[DFT-r2SCAN] ordered Ba0.5Sr0.5SiO3 (#15): density = 4.31 g/cm³, cohesive energy = 6.18 eV/atom